First-principles data

monoclinic Ba2CaAlGaP4 (space group Cm, monoclinic) / PBEsol+D3 (remark: doubtful: the gap is so narrow that the bands may be inverted) / electron effective mass m* 0.28 m0
rhombohedral RbSbTe2 (space group R3m, rhombohedral) / PBEsol / electron effective mass m* 0.14 m0
monoclinic SrPbZr3O8 (space group Cm, monoclinic) / vdW-DF3-opt1 / electron effective mass m* 1.73 m0
Sr5SSe4 (space group I4/mmm) / HISS (remark: doubtful) / electron effective mass m* 0.38 m0
InGaSe3 (space group P21/m), sheet, 2 layers / r2SCAN+D3(BJ) / electron effective mass m* 0.31 m0
SnPt2O6 (space group C2/m) / PBEsol (remark: doubtful) / electron effective mass m* 1.02 m0
tetragonal Cs4SrCaMg2Bi4 (space group I-42m, tetragonal) / HSEsol / electron effective mass m* 0.13 m0
monoclinic Al2GaS3 (space group C2/m, monoclinic) / r2SCAN+D3(BJ) / electron effective mass m* 0.78 m0
monoclinic USb2O6 (space group C2/m, monoclinic), two-dimensional crystal, layer count 1 / HSE06+D3(BJ) (remark: doubtful) / electron effective mass m* 5.52 m0
triclinic Au2Al2STe3 (space group P1, triclinic) / PBEsol / electron effective mass m* 0.34 m0
orthorhombic Zr3Pd4SbPAs2 (space group Fmm2, orthorhombic) / r²SCAN / electron effective mass m* 0.35 m0
Ca5As4P4 (space group C2/m) / r²SCAN / electron effective mass m* 0.47 m0
rhombohedral InGa2Al3SbP5 (space group R3, rhombohedral) / mBJ / electron effective mass m* 0.19 m0
Sn2SiSe4 (space group Cm) / mBJ / electron effective mass m* 0.58 m0
monoclinic Be2ZnCd2SSe4 (space group Cm, monoclinic) / PBEsol / electron effective mass m* 0.15 m0
monoclinic KLi2ScSb2 (space group C2/m, monoclinic) / r²SCAN (remark: doubtful) / electron effective mass m* 0.91 m0
Cu2Hg4Al2Te3Se5 (space group Pm) / r²SCAN (remark: doubtful: the gap is so narrow that the bands may be inverted) / electron effective mass m* 0.05 m0
orthorhombic ordered GaP0.5As0.5 (space group Pmc2_1, orthorhombic) / r²SCAN / electron effective mass m* 0.17 m0
tetragonal silver thioarsenate (space group I-42m, tetragonal) / r2SCAN+D3(BJ)-ATM / electron effective mass m* 0.15 m0
triclinic ordered ReSe0.5Te1.5 (space group P-1, triclinic), two-dimensional crystal, 2-layer / BEEF-vdW / electron effective mass m* 1.18 m0
rhombohedral LaYGa2O6 (space group R32, rhombohedral) / LDA / electron effective mass m* 0.54 m0
orthorhombic Ag2GeS2Se (space group Cmc2_1, orthorhombic) / r²SCAN / electron effective mass m* 0.14 m0
orthorhombic MgAs2 (space group Pna2_1, orthorhombic) / TASK / electron effective mass m* 0.49 m0
monoclinic Rb2TeBrCl3I2 (space group Cm, monoclinic) / r²SCAN (remark: doubtful) / electron effective mass m* 0.65 m0
triclinic SnSi3S4Te4 (space group P1, triclinic) / rev-vdW-DF2 / electron effective mass m* 1.11 m0
monoclinic Mg5CdHg2Se8 (space group Cm, monoclinic) / HSE06 / electron effective mass m* 0.14 m0
orthorhombic ScIn3Cr2O12 (space group Amm2, orthorhombic) / LDA+U (remark: doubtful) / electron effective mass m* 1.11 m0
NaMg2AlSe4 (space group I-42m) / OFR2 / electron effective mass m* 0.22 m0
monoclinic YAgSnPbS4 (space group P2/m, monoclinic) / r²SCAN / electron effective mass m* 0.34 m0
Cd5HgS3Se3 (space group Cm) / PBEsol / electron effective mass m* 0.06 m0
PbTaNbV2O11 (space group R3m) / r²SCAN / electron effective mass m* 0.94 m0
rhombohedral LaH2Cl (space group R-3m, rhombohedral), two-dimensional crystal, 2-layer / TASK / electron effective mass m* 1.72 m0